Computed values

Crystal; Space group; Functional; Formation energy [eV per atom]; lab value
Sb2O3; Cmc21; DFT (PBE); -1.28; Sb2O3 (cubic, Fd-3m): formation enthalpy -708.8 kJ/mol (298 K)